First-principles data

r²SCAN run on cubic potassium chromium trifluoride finished: net magnetic moment = 0.80 μB/atom
PBEsol run on MgMn2B2 (Cmmm, orthorhombic) finished: net magnetic moment = 0.00 μB/atom